First-principles data

formula, space group, case, method, longest distance from Bi to its first shell of neighbours [Å], strain normal to the (001) plane [%]
BiSb₃SeTe₅, Imm2, +0.75% (001) biaxial strain, GGA-PBEsol, 3.153, -0.704